{"formula": "HfO2:Sn (Pca2₁, Sn on 6.25% of cation sites)", "case": "(001) film at +2% biaxial strain, one quasi-random Hf30Sn2O64 cell, single domain, axis 1 the long one and 3 along the polarization as counted from fluorite", "xc": "PBEsol", "remark": "not checked against measurements", "effective piezoelectric coefficient d33,f of a clamped film along the film normal [pm/V]": -6.64}
{"formula": "yttrium-doped wurtzite AlN (8.33% of cation sites)", "case": "(0001) film at -1% biaxial strain, one quasi-random Al44Y4N48 cell, single domain", "xc": "PBEsol", "remark": "the same calculation in r2SCAN+rVV10 missed its lab check", "effective piezoelectric coefficient d33,f of a clamped film along the film normal [pm/V]": 4.92}
{"formula": "lutetium-doped wurtzite AlN (16.7% of cation sites)", "case": "(0001) film at -3% biaxial strain, one quasi-random Al40Lu8N48 cell, single domain", "xc": "r2SCAN+rVV10", "remark": "this method missed its lab check", "effective piezoelectric coefficient d33,f of a clamped film along the film normal [pm/V]": 3.10}
{"formula": "boron-doped wurtzite GaN (4.17% of cation sites)", "case": "(0001) film at 0% biaxial strain, one quasi-random Ga46B2N48 cell, single domain", "xc": "r2SCAN+rVV10", "remark": "this method missed its lab check", "effective piezoelectric coefficient d33,f of a clamped film along the film normal [pm/V]": 1.78}
{"formula": "erbium-doped wurtzite GaN (50% of cation sites)", "case": "stress-free, one quasi-random Ga24Er24N48 cell, single domain", "xc": "r2SCAN", "remark": "the same calculation in r2SCAN+rVV10 missed its lab check", "effective piezoelectric coefficient d33,f of a clamped film along c [pm/V]": 14.05}
{"formula": "gadolinium-doped wurtzite AlN (16.7% of cation sites)", "case": "(0001) film at -1% biaxial strain, one quasi-random Al40Gd8N48 cell, single domain", "xc": "PBEsol", "remark": "the same calculation in r2SCAN+rVV10 missed its lab check", "effective piezoelectric coefficient d33,f of a clamped film along the film normal [pm/V]": 5.05}
{"formula": "polar orthorhombic (Pca21) HfO2 with Ca on 6.25% of the cation sites and compensating vacancies on 3.12% of the O sites", "case": "(001) film at 0% biaxial strain, one quasi-random Hf30Ca2O62 cell, single domain, axis 1 the long one and 3 along the polarization as counted from fluorite", "xc": "PBEsol", "remark": "not checked against measurements", "effective piezoelectric coefficient d33,f of a clamped film along the film normal [pm/V]": -3.00}
{"formula": "polar orthorhombic (Pca21) HfO2 with Nd on 6.25% of the cation sites and compensating vacancies on 1.56% of the O sites", "case": "(111) film at -2% biaxial strain, one quasi-random Hf30Nd2O63 cell, single domain, axis 1 the long one and 3 along the polarization as counted from fluorite", "xc": "PBEsol", "remark": "not checked against measurements", "effective piezoelectric coefficient d33,f of a clamped film along the film normal [pm/V]": -3.87}
{"formula": "wurtzite AlN with 8.33% Ca and 8.33% Ti on the cation sublattice", "case": "(0001) film at -2% biaxial strain, one quasi-random Al40Ca4Ti4N48 cell, single domain", "xc": "LDA", "remark": "the same calculation in r2SCAN+rVV10 missed its lab check", "effective piezoelectric coefficient d33,f of a clamped film along the film normal [pm/V]": 4.16}
{"formula": "polar orthorhombic (Pca21) ZrO2 with Al on 6.25% of the cation sites and compensating vacancies on 1.56% of the O sites", "case": "(001) film at 0% biaxial strain, one quasi-random Zr30Al2O63 cell, single domain, axis 1 the long one and 3 along the polarization as counted from fluorite", "xc": "r2SCAN+rVV10", "remark": "not checked against measurements", "effective piezoelectric coefficient d33,f of a clamped film along the film normal [pm/V]": -3.79}
{"formula": "wurtzite AlN with 16.7% La on the cation sublattice, the La atoms filling neighboring basal planes in turn", "case": "stress-free, Al40La8N48 cell, single domain", "xc": "HSE06", "remark": "the same calculation in r2SCAN+rVV10 missed its lab check", "effective piezoelectric coefficient d33,f of a clamped film along c [pm/V]": 4.36}
{"formula": "wurtzite AlN with Ca on 8.33% of the cation sites and Zr on 8.33% of the cation sites", "case": "(0001) film at -3% biaxial strain, one quasi-random Al40Ca4Zr4N48 cell, single domain", "xc": "PBEsol", "remark": "the same calculation in r2SCAN+rVV10 missed its lab check", "effective piezoelectric coefficient d33,f of a clamped film along the film normal [pm/V]": 3.34}
{"formula": "Hf0.5Zr0.5O2:Ge (Pca2₁, Ge on 6.25% of cation sites)", "case": "(111) film at -1% biaxial strain, one quasi-random Hf15Zr15Ge2O64 cell, single domain, axis 1 the long one and 3 along the polarization as counted from fluorite", "xc": "r2SCAN", "remark": "not checked against measurements", "effective piezoelectric coefficient d33,f of a clamped film along the film normal [pm/V]": -7.14}
{"formula": "polar orthorhombic (Pca21) HfO2", "case": "(111) film at +2% biaxial strain, single domain, axis 1 the long one and 3 along the polarization as counted from fluorite", "xc": "PBEsol", "remark": "not checked against measurements", "effective piezoelectric coefficient d33,f of a clamped film along the film normal [pm/V]": -0.92}
{"formula": "wurtzite AlN with 16.7% Mg and 16.7% Hf on the cation sublattice", "case": "(0001) film at +2% biaxial strain, one quasi-random Al32Mg8Hf8N48 cell, single domain", "xc": "PBEsol", "remark": "the same calculation in r2SCAN+rVV10 missed its lab check", "effective piezoelectric coefficient d33,f of a clamped film along the film normal [pm/V]": 21.11}
{"formula": "cation-codoped polar orthorhombic ZrO2 containing Gd (12.5% of cation sites) and Ta (12.5% of cation sites)", "case": "stress-free, one quasi-random Zr24Gd4Ta4O64 cell, single domain, axis 1 the long one and 3 along the polarization as counted from fluorite", "xc": "r2SCAN", "remark": "not checked against measurements", "effective piezoelectric coefficient d33,f of a clamped film along c [pm/V]": -6.63}
{"formula": "polar orthorhombic (Pca21) Hf0.5Zr0.5O2 with Y on 6.25% of the cation sites and compensating vacancies on 1.56% of the O sites", "case": "(001) film at +2% biaxial strain, one quasi-random Hf15Zr15Y2O63 cell, single domain, axis 1 the long one and 3 along the polarization as counted from fluorite", "xc": "r2SCAN+rVV10", "remark": "not checked against measurements", "effective piezoelectric coefficient d33,f of a clamped film along the film normal [pm/V]": -5.80}
{"formula": "wurtzite AlN with 8.33% Mg and 8.33% Si on the cation sublattice", "case": "(0001) film at +1% biaxial strain, one quasi-random Al40Mg4Si4N48 cell, single domain", "xc": "PBEsol", "remark": "the same calculation in r2SCAN+rVV10 missed its lab check", "effective piezoelectric coefficient d33,f of a clamped film along the film normal [pm/V]": 5.81}
{"formula": "polar orthorhombic (Pca21) Hf0.5Zr0.5O2", "case": "(101) film at -2% biaxial strain, one quasi-random Hf16Zr16O64 cell, single domain, axis 1 the long one and 3 along the polarization as counted from fluorite", "xc": "r2SCAN+rVV10", "remark": "not checked against measurements", "effective piezoelectric coefficient d33,f of a clamped film along the film normal [pm/V]": -5.46}
{"formula": "polar orthorhombic (Pca21) ZrO2 with Sr on 3.12% of the cation sites and compensating vacancies on 1.56% of the O sites", "case": "(001) film at +1% biaxial strain, one quasi-random Zr31SrO63 cell, single domain, axis 1 the long one and 3 along the polarization as counted from fluorite", "xc": "LDA", "remark": "not checked against measurements", "effective piezoelectric coefficient d33,f of a clamped film along the film normal [pm/V]": -5.79}
{"formula": "wurtzite AlN with 16.7% Ca and 16.7% Hf on the cation sublattice", "case": "(0001) film at -1% biaxial strain, one quasi-random Al32Ca8Hf8N48 cell, single domain", "xc": "r2SCAN+rVV10", "remark": "this method missed its lab check", "effective piezoelectric coefficient d33,f of a clamped film along the film normal [pm/V]": 6.29}
{"formula": "polar orthorhombic (Pca21) ZrO2 with Ca on 3.12% of the cation sites and compensating vacancies on 1.56% of the O sites", "case": "(001) film at +2% biaxial strain, one quasi-random Zr31CaO63 cell, single domain, axis 1 the long one and 3 along the polarization as counted from fluorite", "xc": "r2SCAN", "remark": "not checked against measurements", "effective piezoelectric coefficient d33,f of a clamped film along the film normal [pm/V]": -5.90}
{"formula": "gadolinium-doped wurtzite AlN (33.3% of cation sites)", "case": "(0001) film at 0% biaxial strain, one quasi-random Al32Gd16N48 cell, single domain", "xc": "PBEsol", "remark": "the same calculation in r2SCAN+rVV10 missed its lab check", "effective piezoelectric coefficient d33,f of a clamped film along the film normal [pm/V]": 8.79}
{"formula": "yttrium-doped wurtzite AlN (33.3% of cation sites)", "case": "(0001) film at -2% biaxial strain, one quasi-random Al32Y16N48 cell, single domain", "xc": "LDA", "remark": "the same calculation in r2SCAN+rVV10 missed its lab check", "effective piezoelectric coefficient d33,f of a clamped film along the film normal [pm/V]": 7.22}
{"formula": "polar orthorhombic (Pca21) ZrO2 with Mg on 3.12% of the cation sites and compensating vacancies on 1.56% of the O sites", "case": "(001) film at -3% biaxial strain, one quasi-random Zr31MgO63 cell, single domain, axis 1 the long one and 3 along the polarization as counted from fluorite", "xc": "LDA", "remark": "not checked against measurements; functionals disagree widely", "effective piezoelectric coefficient d33,f of a clamped film along the film normal [pm/V]": -1.18}
{"formula": "wurtzite GaN with 16.7% Mg and 16.7% Si on the cation sublattice", "case": "(0001) film at 0% biaxial strain, one quasi-random Ga32Mg8Si8N48 cell, single domain", "xc": "PBEsol", "remark": "the same calculation in r2SCAN+rVV10 missed its lab check", "effective piezoelectric coefficient d33,f of a clamped film along the film normal [pm/V]": 2.67}
{"formula": "polar orthorhombic (Pca21) ZrO2 with La on 6.25% of the cation sites and compensating vacancies on 1.56% of the O sites", "case": "(001) film at -2% biaxial strain, one quasi-random Zr30La2O63 cell, single domain, axis 1 the long one and 3 along the polarization as counted from fluorite", "xc": "r2SCAN+rVV10", "remark": "not checked against measurements; functionals disagree widely", "effective piezoelectric coefficient d33,f of a clamped film along the film normal [pm/V]": -2.61}
{"formula": "polar orthorhombic (Pca21) Hf0.5Zr0.5O2 with Sc on 6.25% of the cation sites and compensating vacancies on 1.56% of the O sites", "case": "(001) film at -1% biaxial strain, one quasi-random Hf15Zr15Sc2O63 cell, single domain, axis 1 the long one and 3 along the polarization as counted from fluorite", "xc": "r2SCAN+rVV10", "remark": "not checked against measurements", "effective piezoelectric coefficient d33,f of a clamped film along the film normal [pm/V]": -2.49}
{"formula": "polar orthorhombic (Pca21) HfO2 with La on 6.25% of the cation sites and compensating vacancies on 1.56% of the O sites", "case": "(001) film at +1% biaxial strain, one quasi-random Hf30La2O63 cell, single domain, axis 1 the long one and 3 along the polarization as counted from fluorite", "xc": "LDA", "remark": "not checked against measurements", "effective piezoelectric coefficient d33,f of a clamped film along the film normal [pm/V]": -5.01}
{"formula": "polar orthorhombic (Pca21) Hf0.5Zr0.5O2 with Ba on 3.12% of the cation sites and compensating vacancies on 1.56% of the O sites", "case": "(001) film at 0% biaxial strain, one quasi-random Zr16Hf15BaO63 cell, single domain, axis 1 the long one and 3 along the polarization as counted from fluorite", "xc": "r2SCAN+rVV10", "remark": "not checked against measurements", "effective piezoelectric coefficient d33,f of a clamped film along the film normal [pm/V]": -4.17}
{"formula": "Hf0.5Zr0.5O2:C (Pca2₁, C on 12.5% of cation sites)", "case": "stress-free, one quasi-random Hf14Zr14C4O64 cell, single domain, axis 1 the long one and 3 along the polarization as counted from fluorite", "xc": "r2SCAN", "remark": "not checked against measurements; functionals disagree widely", "effective piezoelectric coefficient d33,f of a clamped film along c [pm/V]": -1.12}
{"formula": "boron-doped wurtzite AlN (8.33% of cation sites)", "case": "(0001) film at -1% biaxial strain, one quasi-random Al44B4N48 cell, single domain", "xc": "r2SCAN+rVV10", "remark": "this method missed its lab check", "effective piezoelectric coefficient d33,f of a clamped film along the film normal [pm/V]": 2.74}